{"compound": "NaLi6IrO6", "space_group": "C2/m", "method": "r²SCAN", "cohesive energy with spin-orbit coupling [eV/atom]": 4.16}
{"compound": "KIrZnH6", "space_group": "P312", "method": "r²SCAN", "cohesive energy with spin-orbit coupling [eV/atom]": 2.81}